formula, space group, case, method, remark, DOS near E_F (about ±0.4 eV) [states/eV per atom]
MgY4Ga3, P4/mmm, "Cd_Mg center, 1 in 4", r²SCAN, -, 0.506
ZrCuGa, P-6m2, -, r²SCAN, -, 0.398
La3Ag2NiSn3, P-62m, -, HSE, -, 0.500
AgCu2I4, P-42m, "Cd_Cu center, 1 in 8", rev-vdW-DF2, -, 0.705
ZrRu2SiGe, I4mm, -, LAK, -, 0.400
BaRhAl6, P4/mmm, "neutral V_Rh center, 32-atom cell", r²SCAN, -, 0.342
La8Sb2Se5S, Cm, far pair, HSE12s, -, 0.459
CoSiGe, P4/nmm, -, r²SCAN, -, 0.383
Ca2IrSi, R3m, -, BEEF-vdW, -, 0.759
Ba9Ga4, I4/m, -, BEEF-vdW, -, 1.164
RuRh3Al4, Pmmm, "neutral Rh vacancy (site 2 of 2), 32-atom cell", GGA-PBEsol, -, 0.243
Mg6ZnAl, C2/m, "Ga_Zn center, 1 in 4", r²SCAN, -, 0.344
La2IrRh3Ga4, C222, -, r²SCAN+SOC, -, 0.476
Mo6IrCu, Pm-3, -, GAM, -, 1.046
beta1-Cu3Al, -, "W_Cu center (next to 4 Al and 4 Cu), 1 in 24", r²SCAN+D3(BJ)-ATM, -, 0.347
YPd2Al3, P6/mmm, "neutral V_Pd center, 54-atom cell", GGA-PBEsol, -, 0.426
K2ScRuO6, Fm-3m, -, LDA, -, 0.360
ScTi3, P63/mmc, -, vdW-DF3-opt1, -, 1.302
Nb3Mn7FeIn, P3m1, "Sc_Nb center (next to 3 In, 12 Mn and 1 Nb), 1 in 9", HSE, "doubtful: the cells may differ in a second way, such as a distortion that only some of them made, so their differences needn't come from the stated change", 0.646
Sr2AuGe3, Fmmm, "neutral V_Sr center (next to 4 Au and 8 Ge), 24-atom cell", GGA-PBEsol, -, 0.330
MoW2O8, Amm2, -, MGGAC, -, 0.272
NbWC2, Imm2, -, LDA, -, 0.521
TiNb2Ru6Al3, C2/m, "Ga_Al center (site 2 of 2), 1 in 6", r²SCAN+rVV10+SOC, -, 0.469
Zr6MnSn2, P-62m, -, LDA, -, 0.998
La2Pt4Ga3Al, P-4m2, -, WC, -, 0.675
Sn3SiGe4, Cm, "neutral V_Sn center (site 1 of 6), 48-atom cell", GGA-PBEsol, doubtful: a label or description may not fit the structure that was computed, 0.172
Y2CdGe2, P4/mbm, "Zn_Cd center, 1 in 6", HSEsol, -, 0.237
Ba5P3, P63/mcm, -, GGA-PBEsol, -, 0.414
MgCu3Zn9, P-1, "neutral Mg_Cu center (next to 2 Cu and 8 Zn), 26-atom cell", LDA, -, 0.297
Pd6Se7Cl, Pm, far pair, vdW-DF3-opt2, -, 0.567
PdCuZnAl, P4mm, "In_Zn center, 1 in 8", r²SCAN, -, 0.265
Hf2PdAl3, P63/mmc, "Si_Al center, 1 in 18", r²SCAN, -, 0.720